DFT results

At the r2SCAN + SOC level, Se3ThTl2 in No. 12 shows a valence spin splitting of 0.00 meV, a valence spin splitting coefficient α of 0.00 eV Å, a conduction spin splitting of 0.00 meV and a conduction spin splitting coefficient α of 0.00 eV Å.